Computed values

Within r2SCAN+rVV10, NF$_3$ on an initially clean, non-crystalline InGaZnO$_4$ surface (coverage 0.86 per nm², intact) (remark: one small patch, and a learned potential made the glass; at best metastable, as a reacted form is lower in r2SCAN+rVV10) is found to have a deformation energy of the surface of 0.02 eV, a deformation energy of the adsorbate of 0.03 eV, an interaction energy of the deformed adsorbate and surface of -0.55 eV, a nonlocal dispersion term of the adsorption energy of -0.19 eV, a zero-point energy change on adsorption of 0.03 eV and a highest harmonic wavenumber of the adsorbate of 1079 cm-1.